DFT results

DFT-HSE06 predicts that PbTi2O6 in Pbcn, orthorhombic has a net spin moment of 0.00 μB per atom.
DFT-r2SCAN predicts that the (100) surface of ScTc in Pmma (remark: perhaps lowered by a distortion) has a surface formation energy of 1.04 J/m².
DFT-r2SCAN predicts that NbMnGe in P-62m, hexagonal has a theoretical band gap E_g of 0.00 eV.
DFT-r2SCAN gives RbTbSe2 in R-3m, rhombohedral (remark: 4f moments left out) a net spin moment of 0.00 μB per atom.
r2SCAN+rVV10 predicts that Cd4Te2SeS in I-4, tetragonal has a net spin moment of 0.00 μB per atom.
DFT-r2SCAN predicts that the (001) surface of TaNi5Cu2 in I4/mmm (no spin) has a surface formation energy of 1.93 J/m².
HSE06 with spin-orbit coupling, on the junction's k-mesh predicts that SnO2 in I-42d, tetragonal has a theoretical band gap of the junction material with spin-orbit coupling of 4.01 eV.
r2SCANh, of the electrons alone, at long wavelengths gives Bi14WO24 in P1, triclinic a double refraction of 0.017 and a refr. index of 2.194.
G0W0 from r2SCAN predicts that Li3Sn4Se8 in C2/m, monoclinic has a Fermi-level band narrowing in r2SCAN-based single-shot GW of -9 %, a G0W0 occupied bandwidth (r2SCAN starting point) of 9.21 eV and a Z(E_F) from r2SCAN-based G0W0 of 0.705.
DFT-r2SCAN gives Cd2GeTe4 in I-4 a clamped-ion permittivity ε_∞ computed with the r2SCAN functional of 9.74.
r2SCAN+rVV10 predicts that CsPrMnTe3 in Cmcm, orthorhombic has a phonon mean free path at 50% cumulative lattice thermal conductivity at room temperature (BTE, r2SCAN) of 11.2 nm and a 4ph scattering rate Γ_4ph normalised by the total rate for heat-carrying modes at room temperature (BTE with r2SCAN force constants) of 13.5 %.
DFT-r2SCAN predicts that AcP in Fm-3m, cubic has a formation enthalpy of -1.75 eV atom⁻¹.
DFT-r2SCAN predicts that Ba3PdIn2 in C2/c, monoclinic has a B_0 of 25 GPa.
DFT-r2SCAN predicts that a (221)-oriented surface of V3Te in Pm-3n, cubic has a vacuum work function of 3.80 eV.
r2SCAN+U gives O'3-NaMnO2 a formation enthalpy of -2.05 eV atom⁻¹.
DFT-r2SCAN gives a (01-12)-oriented surface of Ba3CaIr2O9 in P-3m1, trigonal a surface formation energy of 0.98 J/m².
DFT-HSE06 gives jeppeite (K2Ti6O13) a theoretical band gap E_g of 4.52 eV. When it is measured, the band gap is 3.5 eV (powder).
r2SCAN's bands fitted to HSE06's (with spin-orbit coupling) predicts that orthorhombic MgGeN2 has a band-gap energy of the bands employed, from HSE06 with spin-orbit coupling (SOC) of 4.15 eV.
r2SCAN+rVV10 gives CaCd3Se4 in P-43m, cubic a cell volume per atom of 29.9 Å3/atom.
r2SCANh gives Tb2MgTiO6 in P21/c (remark: 4f moments left out) a net spin moment of 0.00 μB per atom.
DFT-r2SCAN gives K2Sn3O7 in Pnma, orthorhombic a volumetric mass density of 5.37 g cm⁻³, a signed distance to the hull of all other phases (positive above) of -61 meV atom⁻¹ and a cohesion energy of 4.50 eV atom⁻¹.
DFT-r2SCAN gives La3CdO in Pm-3m, cubic a shear modulus of elasticity of 36 GPa and an elastic modulus of 91 GPa.
r2SCAN+rVV10 with the gap of HSE06, with independent particles gives VSe2 in P-6m2, hexagonal an imaginary part of the film's refractive index at 365 nm of 1.49 and a Re(ñ) of the film at 365 nm of 3.73.
linear response in PBEsol gives Zr3Co3Tl in Cmcm, orthorhombic an electron-phonon coupling constant λ of 0.56.